Simulation summary

## Pb₃WO₅BrCl in Cmcm, #63, (010) plane strained biaxially by -1%
PBE results
V/N: 19.7 A^3/atom

## InAl₃P₄ in R3m, #160, (10-10) plane strained biaxially by +0.75%
PET-MAD-S 1.6+D3(BJ) (machine-learned potential) results
V/N: 21.7 A^3/atom